r²SCAN on r²SCAN+rVV10 geometries run on chlorinated α-Al2O3(0001), with 5.1 terminal Cl and 5.1 bridging OH per nm², surface O atom (bonded to 2 Al, and to Si of the adsorbate; 2.0 Å below the adsorbate-free surface's top heavy atom) beside the adsorbed product of the step O-H* + SiH(NMe2)3 → O-SiH(NMe2)2* + HNMe2, coverage 0.73 per nm² (remark: the product may have lower forms) finished: ground-state q_Bader(O) = -1.67 e, Bader atomic charge q(O) in the core-hole final state, hole charge counted = -0.97 e
LAK on r²SCAN geometries run on amorphous In-Ga-Zn oxide (In:Ga:Zn = 2:1:3), H atom (of a hydroxyl; nearest O at 0.975 and 2.30 Å; its O has Ga at 1.98 Å (which has 4 O), Zn at 2.25 Å (5 O), In at 2.29 Å (6 O)) at interstitial H (charge +1; as a hydroxyl; nearest metals Ga at 2.4 Å, Zn at 2.6 Å, Zn at 2.7 Å, In at 2.7 Å and Ga at 3.0 Å) (remark: such values missed their lab check, which had only other elements; a learned potential made the glass) finished: quadrupolar coupling C_Q(²H) = 0.272 MHz, ηQ = 0.06
r²SCAN+rVV10 run on LiF surface with (100) orientation, ligand transfer F* + Hacac → acac* + HF, which hands acac to a top Li atom (originally bonded to 5 F), 1.18 nm² slab cell finished: ZPE correction to E_ads before reaction = 0.01 eV
optB88-vdW//rev-vdW-DF2 run on elementary step N2H4(ad) → NH2NH(ad) + H(ad) on acac-modified Mo(321) (ligand density 1.8 nm⁻²), 1.67 nm² cell, acac: acetylacetonate (remark: the same calculation in rev-vdW-DF2 missed its lab check on clean surfaces' barriers; the layer has a lower arrangement that the search missed; any barrier to entering the layer is left out) finished: saddle-point energy with respect to the gaseous reactant = -1.17 eV
HSE06-D3(BJ)//r²SCAN+rVV10 run on Si0.5Ge0.5(100)-(2×1), with one H on each dimer atom, etch step (*Ge)(*Si)GeF2 + HF(g) → (*Si)GeF3 + *GeH (HF breaking the Ge-Ge back bond; once the site has reacted with 1 HF), at the Ge that starts bonded to F at 1.75, F at 1.77, Si at 2.39 and Ge at 2.43 Å, whose 2.43 Å bond breaks, 1.22 nm² cell (remark: r2SCAN+rVV10 missed its lab check on barriers; one random arrangement of the alloy) finished: Ea (from the adsorbed state) = 2.12 eV, E(TS) − E(separated reactants) = 1.72 eV, backward barrier = 1.59 eV
ωB97X-D3(BJ) run on the gas-phase ligand exchange MoH3Cl2 + AlH3 → MoH4Cl + AlH2Cl finished: entropy change of the reaction at 298 K and 1 bar = 14.0 J/(mol K), change in zero-point energy on reaction = 2.8 kJ mol⁻¹
r²SCAN+rVV10//rev-vdW-DF2 run on Al(C2H5)3 on the Al/Ir-terminated (110) surface of IrAl at an initial Cl coverage of 6.8 atoms nm⁻², slab cell with a surface area of 1.02 nm² (remark: the same calculation in rev-vdW-DF2 missed its lab check on clean surfaces; an adsorbed state may be short-lived; it may split as it lands; a bond is so stretched that an adsorbate may be little more than its pieces; it binds differently on the clean surface) finished: ΔΔE_ads vs. clean surface (positive = weaker binding) = 0.90 eV
DFT (r2SCAN) run on amorphous In-Ga-Zn oxide (In:Ga:Zn = 1:2:1), Zn atom (neighbours O at 1.90, 1.93 and 1.94 Å; H at 1.62 Å; nearest metal Zn at 3.05 Å; 1.62 Å from the defect) at an O vacancy holding two H (charge 0; as two H on metals; the missing O was bonded to 2 In, 1 Ga and 1 Zn; nearest metals Zn at 2.1 Å, In at 2.2 Å, Ga at 2.3 Å, In at 2.4 Å and In at 3.3 Å) (remark: such values missed their lab check; a learned potential made the glass) finished: ⁶⁷Zn quadrupolar coupling constant C_Q = 13.7 MHz, ηQ = 0.48
DFT (r2SCAN) run on IGZO (space group P2/m), Ga_Zn–Zn_Ga pair, no cation disorder, net spin moment 1 μB in charge state +1 and 0 μB in charge state 0, charge state 0 being a metastable configuration (remark: one charge would lose its carrier to a band; from an extrapolated curve; such barriers missed their lab check, and real ones can be far lower) finished: Marcus barrier for electron capture in charge state +1 = 1.46 eV, classical thermal barrier for hole capture from the 1D configuration-coordinate model, starting charge state 0 = 0.13 eV, Marcus barrier for hole capture in charge state 0 = 0.14 eV
hybrid DFT (HSE06) run on Si dangling bond backed by Si_2O, with added OH, in the interface region of HfSiO4 on a Si(001) substrate, in the silicon layer, 0.6 Å away from interface 2 with HfSiO4, bottom (001) face (remark: one site in one model; shallow levels aren't counted; a lower structure may be missing) finished: charge state of lowest formation energy over the whole Si band gap = 0.00 e
DD-r²SCAN run on 4H-silicon carbide (space group P6_3mc), F_C–V_C pair, both on k sites of C, spin moment 0 μB in charge state +1 and 1 μB in charge state 0, metastable in charge state +1 (remark: one vibration describes it poorly; such barriers missed their lab check, and real ones can be far lower) finished: Marcus barrier for hole capture in charge state 0 = 0.77 eV
ωB97M-V/C-PCM//B3LYP-D4 with no outer waters run on aqueous complexation reaction [Ir(H2O)6]3+ + C3H4N2 = [Ir(C3H4N2)(H2O)5]3+ + H2O, ligand, in any protonation state: imidazole (remark: the same calculation in ωB97M-V/SMD missed its lab check) finished: binding constant expressed as log10 K at 25 °C = 17.4